Simulation summary

| Compound | System | Functional | Remark | Result |
|---|---|---|---|---|
| amorphous Si46N32C26H28 (SiCN:H, [H] = 21 at.%) | one Xe atom, most stable site in a single supercell, center 2.22 Å from the nearest unperturbed host atom, shortest guest–host distance d(Xe–H) = 2.30 Å, static | r²SCAN+rVV10 | the glass is a bond-switching model | harmonic wavenumber of the guest with the glass held still (highest mode) 120 cm-1; harmonic wavenumber of the guest with the glass held still (2nd highest mode) 100 cm-1; harmonic wavenumber of the guest with the glass held still (3rd highest mode) 80 cm-1 |
| amorphous Si2N2O substrate exposing 1.7 NH2, 3.4 OH and 3.4 NH sites per square nanometer | reaction O-H* + SiHCl3 → O-SiHCl2* + HCl, 1.18 nm² surface unit cell | r²SCAN+rVV10 | this method missed its lab check on barriers; its edge-sharing tetrahedra may be unusually reactive; one patch of a glass that a learned potential made; the slab has a lower form | transition-state energy (relative to the separated reactants) -0.21 eV |
| the gas-phase dissociative ionization e⁻ + ZnMe2(NH3) → ZnMe(NH3) + CH3⁺ + 2 e⁻ | - | r²SCAN-D4//ωB97X-D3(BJ) | not checked against measurements | thermochemical threshold energy at 0 K 13.10 eV |
| gas-phase dissociative ionization e⁻ + InMe2(NEtMe) → InMe2⁺ + NEtMe + 2 e⁻ | - | r²SCAN-D4//ωB97X-D3(BJ) | not checked against measurements | thermochemical threshold energy at 0 K 8.30 eV |